According to DD-PBE0 on HSE06 geometries, the nitrogen-nitrogen pair (NO–NO) in IGZO (InGaZnO4) (P2/m, monoclinic) (Ga and Zn ordered in rows, charge +3, spin 1/2, on the O site with 2 Ga and 2 Zn at a mean 1.99 Å and the O site with 1 Ga and 3 In at a mean 2.15 Å, about Cs symmetry, nucleus: Ga with 3 O at 1.80 to 1.83 Å and 1 N at 1.98 Å, 2.47 Å from the atom with the most spin) has a net spin within the atom's Voronoi cell of 0.050 electrons.

According to HSE06 hybrid DFT, the nitrogen interstitial (N(i)) in rhombohedral aluminum fluoride (remark: a lower state may be missing; this method missed its lab check on levels) has a FWHM at 300 K of the luminescence from hole capture by a centre of charge -1 of 1.00 eV.

At the LAK on r2SCAN geometries level, an O atom (bonded to 1 In and 3 Zn at 1.95 to 2.13 Å) in a-In-Zn-O (cation ratio In:Zn = 1:2) (defect-free, quenched sample 2) (remark: such values missed their lab check; a learned potential made the glass) shows a ¹⁷O quadrupole coupling C_Q (eQV_zz/h) of 1.67 MHz.

At the PBE0-D3(BJ) level, gaseous OsO2 shows an E(BS singlet) − E(triplet) of 24.1 kJ mol⁻¹.

At the B2GP-PLYP-D3(BJ)//ωB97X-D3(BJ) level, the gas-phase dissociative ionization e⁻ + SnMe3F → SnMe3 + F⁺ + 2 e⁻ (remark: not checked against measurements) shows a thermodynamic threshold (T = 0 K) of 22.67 eV.

According to B2GP-PLYP-D3(BJ)//ωB97X-D3(BJ), the gas-phase dissociative electron attachment e⁻ + Sn(OEt) → Sn + OEt⁻ (remark: not checked against measurements; an atom's spin-orbit lowering may be too small) has a thermodynamic threshold (T = 0 K) of 1.60 eV.

At the r2SCAN+rVV10 level, one Ni atom on free-standing pristine graphene sheet under 2% biaxial tension (where it lands) shows a Ni Bader charge of 0.50 e, a m_Hirshfeld(Ni) of 0.00 Bohr magnetons, a total magnetisation of 0 Bohr magnetons and a shortest Ni–C interatomic distance of 2.08 Å.

According to RPBE at r2SCAN's lattice, N on O's site next to interstitial H in alpha-quartz SiO2 (P3221) (charge 0, C1 symmetry, local vibrational mode: the 2nd highest of 3, a bend or wag of H across its bond to N) (remark: may lie within the host's longitudinal optical band) has an ω_harm of 1221 cm-1.

At the optB88-vdW//r2SCAN+rVV10 level, the reaction MeSH → SMe* + H* (by S-H scission, opening one of the surface's Si-N bonds; MeSH = methanethiol) on a-Si3N4 with an areal density of 4.3 per nm² for NH2 and 4.3 per nm² for NH (1.16 nm² cell) (remark: r2SCAN+rVV10 missed its lab check on barriers; its edge-sharing tetrahedra may be unusually reactive; one patch of a glass that a learned potential made; the slab has a lower form) shows an activation energy Ea referenced to the adsorbed state of 0.73 eV and a TS energy relative to separated reactants of 0.06 eV.

According to ωB97M-V//ωB97X-D3(BJ), the gas-phase dissociation Mo(EtCp)H2⁻ → MoH2 + EtCp⁻ (remark: not checked against measurements; a ground state's spin is unsure) has a fragmentation energy at 0 K of 2.90 eV.

At the HSE06 on r2SCAN geometries level, an O atom (bonded to 1 Ga and 2 Zn; 2.84 Å from the defect) at an O vacancy holding two H (charge 0; as two H on metals; the missing O was bonded to 2 Ga and 1 Zn; nearest metals Ga at 1.8 Å, Zn at 2.0 Å, Zn at 2.5 Å, Zn at 2.6 Å and Zn at 3.5 Å) in amorphous Ga-Zn oxide (Ga:Zn = 1:2) (remark: such values missed their lab check; a learned potential made the glass; includes a lasting rearrangement of the glass) shows a ¹⁷O quadrupole coupling C_Q (eQV_zz/h) of 4.62 MHz.

At the ωB97X-D3(BJ) level, gaseous MoCl4(PMe3) (name: tetrachloro(trimethylphosphine)molybdenum) shows a ZPE correction of 3.305 eV.

According to r2SCAN+rVV10//rev-vdW-DF2, the reaction Mo(C6H6)2(gas) + 4 SiH3Cl(gas) ⟶ MoSi2(solid) + 2 C6H6(gas) + 2 SiCl2(gas) + 6 H2(gas) (remark: this method missed its lab check, putting depositions too far uphill) has an electronic energy of reaction of 0.01 eV, a free energy of reaction, ΔGr, at 200 °C and a partial pressure of 1 bar for each gas of -3.15 eV, a free energy of reaction, ΔGr, at 300 °C and a partial pressure of 1 bar for each gas of -3.75 eV and a free energy of reaction, ΔGr, at 400 °C and a partial pressure of 1 bar for each gas of -4.36 eV.

At the rev-vdW-DF2 on r2SCAN+rVV10 geometries level, the reaction Si-O + H2 → Si-H + H-O of one molecule with one Si-O bond in PSG with a 1:8 P:Si atomic ratio (modeled as Si32P4O74) (at one 1.62 Å bond picked as typical, with the attacked Si bonded to 4 O, and the leaving O to 2 Si at an angle of 137° to the bond) (remark: the same calculation in r2SCAN+rVV10 missed its lab check on reaction energies; the glass is a bond-switching model) shows a reaction energy ΔE referenced to the isolated molecule and the bare glass, negative if favorable of 0.94 eV.

According to DD-PBE0, N_O in amorphous In-Ga-Zn-O (In:Ga:Zn = 1:1:2) (at an O site originally bonded to Ga at 1.86 Å, Ga at 1.88 Å, Zn at 1.99 Å) (remark: a learned potential made the glass; not checked against measurements, and a related check on crystals missed; one site in one model; includes a lasting rearrangement of the glass) has a transition level ε(1+/1-) measured down from the CBM of 1.61 eV and a transition level ε(1+/1-) measured from the VBM of 1.81 eV.

According to a collision-limit estimate on PBE0-D3(BJ), the gas-phase reaction [In(OSiMe3)3]2 → 2 In(OSiMe3)3 (remark: not checked against measurements) has a log10 k∞ (s⁻¹), upper bound, 200 °C of -6.5, a log10 k∞ (s⁻¹), upper bound, 300 °C of -1.4 and a log10 k∞ (s⁻¹), upper bound, 400 °C of 2.1.